DFT results

r2SCAN+SOC run on Sc₆P₂S₃O (P1̄, triclinic), Sb at the P position (SbP), substituted fraction x = 1/6 (remark: doubtful: it includes the strain energy of another functional's geometry) finished: energy of substitution = 2.49 eV
PET-OMat-S (machine-learned potential) run on WMn₂ (Fd3̄m, cubic), Fe at the Mn position (FeMn), substituted fraction x = 1/16 finished: energy of substitution = 0.16 eV
AM05 run on D019 Ti3Sn (P63/mmc), Cd substituting for Sn, 1 in 6 (remark: doubtful: it includes the strain energy of another functional's geometry) finished: energy of substitution = 1.30 eV
PET-OMAD-S+D3(BJ) (machine-learned potential) run on stannite Cu₂ZnGeS₄ (I4̄2m, tetragonal), Sn at the Zn position (SnZn), substituted fraction x = 1/4 finished: energy of substitution = 1.69 eV